{"formula": "Co4Pd2Ni", "sg": "R3m", "xc": "PBEsol", "lattice constant a [Å]": 2.570, "lattice constant c [Å]": 43.37, "density [g/cm³]": 10.19, "mean distance to the nearest neighbour [Å]": 2.475, "shortest distance between two atoms [Å]": 2.429}
{"formula": "CaSc4NiO8", "sg": "R3m", "case": "N substituting for O (next to 1 Ni and 3 Sc), 1 in 16", "xc": "r2SCAN", "lattice constant a [Å]": 6.341, "lattice constant c [Å]": 15.05, "mean distance from the doped site to its 4 nearest neighbours [Å]": 2.109, "change in volume per atom [%]": -0.282}
{"formula": "ordered MgGeP0.5As1.5", "sg": "C2", "xc": "r2SCAN", "lattice constant a [Å]": 12.40, "lattice constant b [Å]": 5.935, "lattice constant c [Å]": 5.895}
{"formula": "Ca5Pb3", "sg": "P63/mcm", "case": "In substituting for Pb, 1 in 12", "xc": "r2SCAN", "lattice constant a [Å]": 9.427, "lattice constant c [Å]": 6.883, "mean distance from the doped site to its 11 nearest neighbours [Å]": 3.494, "change in volume per atom [%]": 0.020}
{"formula": "WNbTaSi6", "sg": "Fmm2", "xc": "r2SCAN", "lattice constant a [Å]": 4.605, "lattice constant b [Å]": 8.032, "lattice constant c [Å]": 13.79}
{"formula": "Rh7V3", "sg": "C2/m", "xc": "r2SCAN", "lattice constant a [Å]": 13.71, "lattice constant b [Å]": 3.784, "lattice constant c [Å]": 5.331, "density [g/cm³]": 10.76, "mean distance to the nearest neighbour [Å]": 2.599, "β of the conventional cell [°]": 103.0}
{"formula": "Ta5Pt3", "sg": "Cmmm", "xc": "r2SCAN", "lattice constant a [Å]": 7.715, "lattice constant b [Å]": 8.429, "lattice constant c [Å]": 4.132, "density [g/cm³]": 18.42, "mean distance to the nearest neighbour [Å]": 2.795, "mean distance from Ta to its 12 nearest neighbours [Å]": 2.886}
{"formula": "ordered HfTaS0.5Se3.5", "sg": "P3m1", "case": "Sc at the Ta position (ScTa) (next to 3 S and 3 Se), 1 in 6", "xc": "r2SCAN+D3(BJ)", "lattice constant a [Å]": 3.638, "lattice constant c [Å]": 24.62, "mean distance from the doped site to its 6 nearest neighbours [Å]": 2.640, "change in volume per atom [%]": 1.321}
{"formula": "ordered W0.5Mo0.5S1.5Se0.5", "sg": "P-6m2", "case": "Ti at the W position (TiW) (site 2 of 2), 1 in 6", "xc": "r2SCAN+D3(BJ)", "lattice constant a [Å]": 3.216, "lattice constant c [Å]": 24.91, "mean distance from the doped site to its 6 nearest neighbours [Å]": 2.423, "change in volume per atom [%]": 0.334}
{"formula": "Cu3RuLa4", "sg": "Pmm2", "xc": "r2SCAN", "lattice constant a [Å]": 4.048, "lattice constant b [Å]": 4.655, "lattice constant c [Å]": 10.48, "density [g/cm³]": 7.124, "mean distance to the nearest neighbour [Å]": 2.775, "mean distance from Cu to its 2 nearest neighbours [Å]": 2.738}
{"formula": "Mn2CoAl", "sg": "F-43m", "case": "Pd substituting for Co, 1 in 8", "xc": "r2SCAN", "remark": "doubtful: the run may have ended in a false, metastable or unconverged electronic or spin state", "lattice constant a [Å]": 5.950, "mean distance from the doped site to its 8 nearest neighbours [Å]": 2.640, "change in volume per atom [%]": 2.147}
{"formula": "GaAl4P4As", "sg": "Imm2", "xc": "HSE06", "lattice constant a [Å]": 3.896, "lattice constant b [Å]": 19.48, "lattice constant c [Å]": 5.508, "density [g/cm³]": 2.991, "mean distance to the nearest neighbour [Å]": 2.376, "shortest distance between two atoms [Å]": 2.367}